DFT (r2SCAN) gives Ge on Zn's site with added H near the interface of amorphous HfO2 on amorphous InGaZn4O7 (2.3 Å into the amorphous InGaZn4O7 from interface 1) (remark: one site in one model; not checked against measurements) a binding energy (positive if bound) relative to interstitial H 5.8 Å into the amorphous InGaZn4O7 (Fermi level at the VBM of amorphous InGaZn4O7) of 0.67 eV and a binding energy (positive if bound) relative to interstitial H 5.8 Å into the amorphous InGaZn4O7 (Fermi level at the CBM of amorphous InGaZn4O7) of 0.67 eV.